Experimentally, Cd (P63/mmc) has a work function of 4.1 eV (value at 0 K). When the (0001) facet of hcp cadmium (slab thickness = 7.9 Å) is calculated with DFT-PBE (remark: doubtful: the k-mesh, or the interpolation on it, may be too coarse), the vacuum work function is 4.00 eV. When Cd4LaNaP4 [#10] is calculated with SevenNet-0 (machine-learned potential), the volume per atom is 23.3 Å³/atom.